We ran LAK + defect scattering theory on interstitial B in Ni2Si (space group Pnma) (remark: not checked against measurements) and found that its orientationally averaged specific residual resistivity (dilute limit) is 28.8 μΩ cm per at.%.

We ran optB86b-vdW on r²SCAN geometries on a substitutional Pt impurity at the Zr site in zirconium(III) nitride (ZrN) (space group Fm-3m) (remark: not checked against measurements) and found that its dissolution energy of Pt with elemental bulk Pt and Zr as reference states is 5.55 eV.

We ran RPBE on r²SCAN+rVV10 geometries on one Ir atom on free-standing monolayer h-BN with a single B vacancy, at 4% biaxial tension (remark: not checked against measurements; leaving the opening costs more) and found that its trans-sheet penetration energy barrier measured from the as-landed position is 1.30 eV.

We ran GGA-PBEsol on interstitial H in W (space group Im-3m) (in the lowest form on its migration path) (remark: this method missed its lab check) and found that its lowest eigenvalue of the elastic dipole tensor (positive for lattice expansion) is 5.1 eV, its intermediate eigenvalue of the elastic dipole tensor (positive for lattice expansion) is 5.5 eV and its highest principal component of the elastic dipole tensor, P_max (positive for expansion of the host) is 5.5 eV.

When gaseous Si(nPr)F (name: fluoro(propyl)silicon) is calculated with ωB97M-V//ωB97X-D3(BJ) (remark: not checked against measurements), the adiabatic electron affinity is 0.37 eV.

We ran LAK on r²SCAN geometries on an In atom (bonded to 5 O; 3.95 Å from the defect) at an O vacancy (charge +2; the missing O was bonded to 1 In, 1 Ga and 1 Zn; nearest metals Zn at 2.2 Å, In at 2.2 Å, Ga at 2.3 Å, Zn at 3.3 Å and In at 3.4 Å) in amorphous In-Ga-Zn oxide (In:Ga:Zn = 4:2:3) (remark: such values missed their lab check, which had only other elements; a learned potential made the glass) and found that its ¹¹⁵In C_Q is -195 MHz.

We ran DD-r²SCAN on a substitutional O impurity at the N site paired with a substitutional Ge impurity at the Al site in wurtzite aluminium nitride (space group P63mc) (minimum-energy configuration at every charge state) (remark: not checked against measurements) and found that its Ω_rel at q = 0 is 5.4 Å3, its dE_f/dε for biaxial strain in the (001) plane, tension positive, q = 0 is -124 meV/%, its strain derivative of the defect formation energy for uniaxial stress along [100] (tensile strain positive), charge state 0, minimum over defect orientations is -76 meV/% and its highest slope of formation energy vs. tensile strain among defect orientations, uniaxial stress along [100], charge 0 is 20 meV/%.

We ran r2SCAN meta-GGA on lithium metatantalate (LiTaO3) (space group R3c) (LiNbO3 structure, sheared on the (11-20) plane in the [1-100] direction, all other stresses zero) (remark: on a k-mesh that may miss the band edges) and found that its calculated bandgap under a shear strain of 0% is 4.34 eV, its calculated bandgap under a shear strain of 1.4% is 4.30 eV, its calculated bandgap under a shear strain of 3.5% is 4.26 eV, its calculated bandgap under a shear strain of 7% is 4.19 eV, its calculated bandgap under a shear strain of 10.5% is 4.12 eV and its calculated bandgap under a shear strain of 14% is 4.06 eV.

When the gas-phase insertion AlF3 + SiF2 → Al(SiF3)F2 is calculated with r²SCAN-D4//ωB97X-D3(BJ), the enthalpy of reaction at 298 K is -125.9 kJ/mol.

We ran r²SCAN-D4//ωB97X-D3(BJ) on gaseous Rh(Me-amd)(CO) (name: carbonyl(N,N'-dimethylacetamidinato)rhodium) (remark: not checked against measurements; lacks the spin-orbit correction) and found that its vertical detachment energy of the anion is 1.80 eV.

We ran B2GP-PLYP-D3(BJ)//ωB97X-D3(BJ) on gaseous SnH(NH2)3 (name: triamidohydridotin) (remark: not checked against measurements) and found that its IP_vert is 9.04 eV and its AIE is 8.41 eV.

We ran r2SCAN meta-GGA on a Zn atom (bonded to 4 O; 3.79 Å from the defect) at an O vacancy holding one H (charge +1; as H on metal; the missing O was bonded to 2 Ga and 1 Zn; nearest metals Ga at 1.8 Å, Zn at 1.8 Å, Ga at 2.9 Å, Zn at 3.8 Å and Ga at 3.9 Å) in a-InGaZnO4 (remark: not checked against measurements; a learned potential made the glass; without the cell's charged background, about 0.2 eV higher per unit of positive charge; with the core hole its sign may differ) and found that its initial-state chemical shift of the Zn 1s binding energy from its mean in the defect-free film is 0.37 eV and its Zn 1s binding energy shift in the initial-state approximation, relative to the same atom without the defect is 0.22 eV.

We ran r²SCAN+rVV10//rev-vdW-DF2 on the reaction Ru(cymene)* → Ru* + cymene* on Ru(10-11) (cymene: p-cymene) (remark: this method puts whole depositions too far uphill) and found that its reaction energy with each species adsorbed separately is -0.35 eV.

When (cyclopentadienyl)tris(dimethylamido)hafnium adsorbed on a full inhibitor layer of butanethiol (bound by BuSH + OH* → C4H9S* + H2O; 3.3 per nm²) on amorphous HfO2 film surface with an areal OH density of 6.7/nm² (1.19 nm² slab cell, gas phase at 10 Pa) is calculated with transition-state theory on r²SCAN+rVV10 (remark: not checked against measurements; one patch of a glass that a learned potential made; with estimated vibrations), the lg θ_eq for molecular adsorption at 250 °C, with no reactions considered is -8.0.

We ran r2SCAN meta-GGA on layered hexagonal (held flat) AlN with Sc on 33.3% of the cation sites, with the dopants filling adjacent basal planes in turn (stress-free, Al32Sc16N48 cell) (remark: not checked against measurements) and found that its energy referenced to the wurtzite polymorph is 79.6 meV per formula unit.

We ran r2SCAN meta-GGA on the H-N pair (interstitial H and interstitial N) in molybdenum (Mo) (space group Im-3m) (3.03 Å pair in a 108-site cell, first shells of 4 Mo for H and 6 Mo for N, 1 host atom common to both) (remark: not checked against measurements; the interaction reaches far, so further shells and periodic images may matter) and found that its binding energy of the complex (positive if association is favoured) is -0.098 eV.

We ran r²SCAN+rVV10 on an isolated Au adatom on Ag(111) (remark: this method missed its lab check on metal adatoms) and found that its E_b of the adatom relative to the free atom (negative = bound) is -3.099 eV.

When the reaction N-H* + Ru(EtCp)2 → N-Ru(EtCp)* + EtCpH (Ru(EtCp)2 = bis(ethylcyclopentadienyl)ruthenium) at a full inhibitor layer of benzotriazole (bound by benzotriazole + NH2* → C6H4N3* + NH3; 3.4 per nm²) on a-Si3N4 surface bearing 4.3 NH2 groups and 4.3 NH groups per nm² (1.16 nm² slab cell, gas phase at 10 Pa) is calculated with transition-state theory on HSE06-D3(BJ)//r²SCAN+rVV10 (remark: not checked against measurements; a structure isn't fully relaxed; from a constrained structure, not a true saddle; its edge-sharing tetrahedra may be unusually reactive; one patch of a glass that a learned potential made; the final products' energy is unknown; the slab has a lower form; with estimated vibrations), the log10 of the net rate per site in s⁻¹ at 150 °C, ignoring competing reactions is -73.1, the log10 of the net rate per site in s⁻¹ at 250 °C, ignoring competing reactions is -59.4 and the log10 of the net rate per site in s⁻¹ at 350 °C, ignoring competing reactions is -50.1.

When polar orthorhombic (Pca21) HfO2 with Al on 6.25% of the cation sites and compensating vacancies on 1.56% of the O sites ((111) film, equibiaxial strain 0%, one SQS realization, cell contents Hf30Al2O63) is calculated with r²SCAN+rVV10, the density ρ is 10.149 g/cm3 and the effective phonon frequency of the polar modes is 290 cm-1.

We ran transition-state theory on HSE06-D3(BJ)//r²SCAN+rVV10 on the reaction MoCl4* + H2 → MoHCl3* + HCl on wurtzite CoO(0001) with 5.7 bridging OH per nm² (a model of cobalt's native oxide), carrying the product of MoCl5 → MoCl4* + Cl* (1.40 nm² slab cell, gas phase at 10 Pa) (remark: not checked against measurements; a lower path may exist; a spin crossing wasn't calculated; the precursor's own reaction is doubtful) and found that its E_a(from adsorbed state, 250 °C) in the Arrhenius rate law is 0.40 eV, its log10[k(250 °C)/s⁻¹] for the adsorbed precursor state reacting is 8.9 and its log10 of the reaction probability per surface collision at 250 °C is -7.8.

When a substitutional B impurity at the O site in magnesium monoxide (MgO) (space group Fm-3m) (1×10²⁰ cm⁻³ defects in the +3 charge state, B displaced on relaxation into an interstitial–vacancy-like pair, without phonon–carrier scattering) is calculated with PBEsol (partly with r²SCAN force constants) + T-matrix and Boltzmann transport (remark: the same calculation in r2SCAN missed its lab check on dopants that give free carriers; the defect's scattering is probably a little low), the mean defect scattering rate of 2 THz phonons is 9.9 ns⁻¹, the mean defect scattering rate of 3 THz phonons is 49 ns⁻¹, the mean defect scattering rate of 4 THz phonons is 150 ns⁻¹, the mean defect scattering rate of 6 THz phonons is 240 ns⁻¹, the mean defect scattering rate of 8 THz phonons is 230 ns⁻¹ and the mean defect scattering rate of 12 THz phonons is 280 ns⁻¹.

We ran HSE06 on r²SCAN geometries on an O atom (bonded to 2 In and 1 Ga; 3.35 Å from the defect) at an O vacancy holding one H (charge -1; as H on metal; the missing O was bonded to 3 In and 1 Ga; nearest metals In at 1.7 Å, Ga at 2.2 Å, In at 2.2 Å, Ga at 2.5 Å and Ga at 3.5 Å) in a-In-Ga-O (cation ratio In:Ga = 2:1) (remark: such values missed their lab check; a learned potential made the glass; metals trap two of the electrons, and in HSE06 such forms are almost never as stable as charge +1) and found that its electric quadrupole coupling constant C_Q of the O-17 nucleus is 4.80 MHz.

When the gas-phase dissociation MoFCl3 → MoCl3 + F is calculated with CCSD(T)//ωB97X-D3(BJ) (remark: not checked against measurements), the bond strength (BDE, 0 K) is 4.58 eV.

We ran rev-vdW-DF2 on the reaction CCHCHCHCCHCHC* → CHCHCHC* + CCHCHC* on Rh(111) and found that its d(C–C) at the saddle point for the bond being cleaved is 1.98 Å, its magnitude of the TS imaginary frequency with the slab atoms held fixed is 259 cm-1, its net Bader charge on the adsorbate in the activated complex is -0.94 e and its ZPE correction to the forward barrier is -0.09 eV.